Simulation summary

| compound | symmetry | method | result |
|---|---|---|---|
| YLaSb | I4/mmm, no. 139 | r2SCAN+rVV10 | electric field gradient (EFG) Vzz at lanthanum nuclei -23.0 ×10²¹ V/m²; La quadrupolar asymmetry parameter ηQ 0.36; absolute value of eQV_zz/h at the lanthanum nucleus 115 MHz; highest La NQR frequency 24.2 MHz; electric field gradient (EFG) Vzz at yttrium nuclei -3.95 ×10²¹ V/m²; Y quadrupolar asymmetry parameter ηQ 0.00 |
| Ga₃CuCa₂ | Pmm2, no. 25 | DFT-r2SCAN | L* value 84; color coordinate a* 2; CIELAB b* 20; C* value in CIELAB color space 20 |
| Al₉NiBa | P6₃/mmc, no. 194 | DFT-r2SCAN | average Bader volume per Ba atom 25.7 Å³; average Bader volume per Ni atom 30.2 Å³; average Bader volume per Al atom 16.4 Å³ |
| C₅H₉FN₂O₃ | P2₁2₁2₁, no. 19 | r2SCAN+rVV10 | 2p orbital population per N atom (occupied states) 4.0; occupied N 2p band centre relative to the VBM -5.97 eV; 2p orbital population per F atom (occupied states) 5.3; occupied F 2p band centre relative to the VBM -4.82 eV |
| Y4RhPd3 | Pmm2 | DFT-r2SCAN | C44 42.0 GPa; C55 25.0 GPa; C66 38.0 GPa |
| pyrochlore Ir₂Ca₂O₇ | - | DFT-r2SCAN | ωp 2.23 eV; root-mean-square Fermi velocity 2.35 ×10⁵ m/s; resistivity–mean free path product (ρλ) 24.5 ×10⁻¹⁶ Ω m²; spin polarization of the current -31 % |
| GaPtV₆ | Pm3̄, no. 200 | DFT-r2SCAN | absorptive part of the interband relative permittivity at 3 eV 18; absorptive part of the interband relative permittivity at 5 eV 9.7 |
| FeMn₃Mo₂ | P6₃/mmc, no. 194 | DFT-r2SCAN | d ln μ/d ln V of the magnetic moment μ 2.51; bulk modulus 161 GPa |